Relaxed structures from a DFT study of Ag on Zn's site next to a vacancy of O in ZnO (P63mc)

They can include metastable forms, forms that only their symmetry keeps from distorting, and reference structures, such as a clean host or a free molecule. Many lattices were held, and may come from another functional. Learned potentials proposed many of the starting structures, and made any amorphous part.

A supercell with the defect (1 Ag, 69 O and 69 Zn atoms, net moment 1 μB), relaxed in HSE06:
139
Lattice="0 11.2078 -5.2115 8.0885 -8.4059 -5.2115 -8.0885 -8.4059 -5.2115" pbc="T T T"
O 0.005 -3.733 -13.655
O -0.004 -9.351 -13.646
Zn 0.023 -7.463 -13.055
Zn 1.626 -4.689 -13.056
Zn -1.61 -4.67 -13.043
Zn -3.238 -1.864 -13.038
Zn 0.003 -1.874 -13.037
Zn 3.239 -1.86 -13.024
O -3.238 -7.47 -11.056
O -1.627 -4.655 -11.057
O -0.013 -1.855 -11.051
O -3.267 -1.83 -11.051
O -1.663 0.946 -11.05
O -0.001 -13.085 -11.04
O -1.623 -10.278 -11.035
O 1.617 -10.276 -11.04
O -0.008 -7.475 -11.048
O 3.253 -7.484 -11.017
O 1.62 -4.657 -11.049
O 3.236 -1.861 -11.043
O 1.607 0.938 -11.047
O 4.861 0.941 -11.037
Ag -5.95 1.569 -10.612
Zn 1.617 -6.534 -10.453
Zn 0.04 -14.989 -10.428
Zn -1.611 -12.153 -10.421
Zn 1.617 -12.152 -10.423
Zn -0.001 -9.335 -10.425
Zn -1.616 -6.53 -10.44
Zn -3.24 -3.727 -10.435
Zn 0.003 -3.733 -10.438
Zn 3.235 -3.732 -10.424
Zn -4.883 -0.974 -10.39
Zn -1.625 -0.928 -10.424
Zn 1.616 -0.933 -10.427
Zn 4.861 -0.927 -10.422
Zn -3.215 1.916 -10.393
Zn -0.008 1.874 -10.436
Zn 3.242 1.869 -10.431
Zn 6.53 1.858 -10.429
O -4.85 -6.526 -8.471
O -1.624 -6.537 -8.455
O 1.617 -6.538 -8.457
O -3.238 -3.728 -8.459
O -0.003 -3.736 -8.454
O -1.62 -0.931 -8.45
O -0.005 1.873 -8.459
O -1.622 4.669 -8.452
O 1.615 4.676 -8.453
O -1.622 -12.138 -8.436
O 1.618 -12.139 -8.441
O -3.259 -9.342 -8.428
O -0.01 -9.34 -8.438
O 3.235 -9.344 -8.428
O 4.856 -6.535 -8.429
O -6.473 -3.733 -8.444
O 3.238 -3.733 -8.439
O 6.472 -3.739 -8.432
O -4.849 -0.938 -8.443
O 1.617 -0.932 -8.445
O 4.853 -0.935 -8.438
O -3.23 1.867 -8.446
O 3.236 1.873 -8.449
O 6.475 1.869 -8.443
O -4.843 4.684 -8.439
O 4.852 4.68 -8.442
O -6.442 1.854 -8.346
Zn -4.887 -10.254 -7.906
Zn -1.623 -10.273 -7.826
Zn 1.614 -10.274 -7.817
Zn 4.863 -10.267 -7.801
Zn -3.246 -7.453 -7.83
Zn -0.001 -7.464 -7.833
Zn 3.233 -7.469 -7.823
Zn -4.853 -4.668 -7.817
Zn -1.622 -4.667 -7.833
Zn 1.616 -4.673 -7.833
Zn 4.853 -4.669 -7.808
Zn -6.481 -1.869 -7.803
Zn -3.227 -1.873 -7.809
Zn -0.001 -1.87 -7.832
Zn 3.236 -1.865 -7.82
Zn 6.469 -1.87 -7.809
Zn -4.849 0.932 -7.783
Zn -1.609 0.932 -7.814
Zn 1.618 0.941 -7.837
Zn 4.861 0.939 -7.831
Zn -3.24 3.747 -7.806
Zn -0.004 3.74 -7.825
Zn 3.233 3.741 -7.829
Zn -1.617 6.54 -7.812
Zn 1.598 6.539 -7.824
O -6.433 -7.412 -5.881
O -1.621 -4.667 -5.854
O -0.007 -1.866 -5.854
O 1.615 0.945 -5.857
O -0.032 9.279 -5.88
O -3.235 -7.471 -5.848
O -0.006 -7.469 -5.849
O 3.234 -7.469 -5.84
O 6.478 -7.474 -5.833
O 1.617 -4.669 -5.847
O 4.848 -4.67 -5.825
O -4.838 -4.648 -5.842
O -3.233 -1.864 -5.84
O 3.232 -1.866 -5.83
O -1.616 0.939 -5.845
O -3.237 3.73 -5.832
O -0.002 3.74 -5.848
O 3.232 3.75 -5.85
O -1.627 6.516 -5.837
O 1.618 6.539 -5.844
Zn -4.864 -6.522 -5.208
Zn -1.614 -6.523 -5.216
Zn 1.616 -6.538 -5.222
Zn 4.863 -6.548 -5.215
Zn -3.228 -3.728 -5.203
Zn -0.003 -3.733 -5.228
Zn 3.23 -3.74 -5.223
Zn -4.852 -0.944 -5.193
Zn -1.619 -0.928 -5.214
Zn 1.603 -0.921 -5.246
Zn 4.854 -0.926 -5.224
Zn -3.229 1.867 -5.193
Zn -0.001 1.873 -5.218
Zn 3.235 1.877 -5.231
Zn -1.621 4.662 -5.199
Zn 1.609 4.662 -5.208
Zn -0.018 7.476 -5.204
O -0.005 -3.743 -3.257
O 1.602 -0.923 -3.259
O -3.23 -3.728 -3.227
O 3.226 -3.714 -3.216
O -1.624 -0.925 -3.245
O -0.007 1.875 -3.249
Zn -0.016 -1.872 -2.601
Zn -1.61 0.934 -2.597
Zn 1.615 0.954 -2.602
Zn 0.001 3.73 -2.592
